Computed values

Crystal; Case; Functional; Remark; Result
InGaZnO4 (amorphous); O atom (neighbours Ga at 1.85 Å (which has 4 O), Zn at 1.95 Å (5 O), Ga at 2.00 Å (5 O)), sample 6, generated by quenching, no defect introduced, smeared by 1 eV, energy axis anchored to the peak position measured for ZnO; LAK with a full core hole on r2SCAN geometries; "not checked against measurements; a learned potential made the glass"; "peak cross-section of the O K-edge absorption (1st of 3 peaks) 0.88 Mb; peak cross-section of the O K-edge absorption (2nd of 3 peaks) 0.93 Mb; peak cross-section of the O K-edge absorption (3rd of 3 peaks) 0.46 Mb"
non-crystalline In–Ga–Zn oxide with [In]:[Ga]:[Zn] = 3:1:2; O atom (neighbours Zn at 1.97 Å (which has 4 O), Zn at 1.99 Å (5 O), Zn at 2.00 Å (4 O), Ga at 2.04 Å (5 O)), sample 2, generated by quenching, no defect introduced, smeared by 1 eV, energy axis anchored to the peak position measured for ZnO; r2SCAN with half a core hole; "not checked against measurements; a learned potential made the glass"; "peak cross-section of the O K-edge absorption (1st of 4 peaks) 0.94 Mb; peak cross-section of the O K-edge absorption (2nd of 4 peaks) 1.03 Mb; peak cross-section of the O K-edge absorption (3rd of 4 peaks) 1.11 Mb; peak cross-section of the O K-edge absorption (4th of 4 peaks) 0.49 Mb"
non-crystalline In–Ga–Zn oxide with [In]:[Ga]:[Zn] = 1:1:4; O atom (neighbours Zn at 1.93 Å (which has 4 O), Zn at 1.96 Å (4 O), Zn at 1.97 Å (4 O), Zn at 2.03 Å (4 O)), defect-free melt-quenched model 4, after rearrangement to a lower-energy configuration, 1 eV broadening, energies calibrated against the measured peak of ZnO; r2SCAN with a full core hole; "not checked against measurements; a learned potential made the glass"; "peak cross-section of the O K-edge absorption (1st of 3 peaks) 1.21 Mb; peak cross-section of the O K-edge absorption (2nd of 3 peaks) 0.53 Mb; peak cross-section of the O K-edge absorption (3rd of 3 peaks) 0.39 Mb"
non-crystalline In–Ga–Zn oxide with [In]:[Ga]:[Zn] = 1:1:2; O atom (neighbours Ga at 1.86 Å (which has 4 O), In at 2.08 Å (5 O), In at 2.09 Å (5 O)), sample 3, generated by quenching, no defect introduced, smeared by 1 eV, energy axis anchored to the peak position measured for ZnO; r2SCAN with half a core hole; "not checked against measurements; a learned potential made the glass"; "peak cross-section of the O K-edge absorption (1st of 3 peaks) 1.09 Mb; peak cross-section of the O K-edge absorption (2nd of 3 peaks) 1.04 Mb; peak cross-section of the O K-edge absorption (3rd of 3 peaks) 1.14 Mb"
non-crystalline In–Ga–Zn oxide with [In]:[Ga]:[Zn] = 2:1:1; "O atom (of a hydroxyl; neighbours In at 2.22 Å (which has 5 O), In at 2.30 Å (6 O), In at 2.45 Å (6 O); H at 0.986 Å; 0.99 Å from the defect) at interstitial H (charge +1; as a hydroxyl; nearest metals In at 2.6 Å, Ga at 2.6 Å, In at 2.6 Å, Ga at 2.6 Å and In at 2.9 Å), spectrum broadened by 1 eV, photon energies calibrated using the experimental ZnO peak"; r2SCAN with half a core hole; "not checked against measurements; a learned potential made the glass; includes a lasting rearrangement of the glass"; "peak cross-section of the O K-edge absorption (1st of 2 peaks) 0.85 Mb; peak cross-section of the O K-edge absorption (2nd of 2 peaks) 1.45 Mb"
non-crystalline In–Ga–Zn oxide with [In]:[Ga]:[Zn] = 5:1:6; "O atom (neighbours In at 2.05 Å (which has 5 O), In at 2.15 Å (5 O), In at 2.31 Å (6 O), In at 2.54 Å (6 O); 2.59 Å from the defect) at an O vacancy (charge +2; the missing O was bonded to 3 In and 1 Zn; nearest metals In at 2.4 Å, In at 2.5 Å, Zn at 2.7 Å, In at 2.9 Å and Zn at 3.1 Å), spectrum broadened by 1 eV, photon energies calibrated using the experimental ZnO peak"; r2SCAN with half a core hole; "not checked against measurements; a learned potential made the glass"; "peak cross-section of the O K-edge absorption (1st of 3 peaks) 0.87 Mb; peak cross-section of the O K-edge absorption (2nd of 3 peaks) 0.85 Mb; peak cross-section of the O K-edge absorption (3rd of 3 peaks) 0.88 Mb"
Ga2O3 (amorphous); O atom (neighbours Ga at 1.86 Å (which has 4 O), Ga at 1.87 Å (4 O), Ga at 1.89 Å (5 O)), sample 1, generated by quenching, no defect introduced, smeared by 1 eV, energy axis anchored to the peak position measured for ZnO; r2SCAN with half a core hole; "not checked against measurements; a learned potential made the glass"; "peak cross-section of the O K-edge absorption (1st of 3 peaks) 1.36 Mb; peak cross-section of the O K-edge absorption (2nd of 3 peaks) 0.92 Mb; peak cross-section of the O K-edge absorption (3rd of 3 peaks) 0.53 Mb"
amorphous In-Ga-Zn oxide (In:Ga:Zn = 1:2:1); O atom (neighbours Ga at 1.85 Å (which has 4 O), Zn at 1.90 Å (4 O), Zn at 1.97 Å (5 O)), defect-free, quenched sample 3, 1 eV broadening, energy scale calibrated to ZnO's measured peak; r2SCAN with a full core hole; "not checked against measurements; a learned potential made the glass"; "peak cross-section of the O K-edge absorption (1st of 2 peaks) 1.26 Mb; peak cross-section of the O K-edge absorption (2nd of 2 peaks) 0.58 Mb"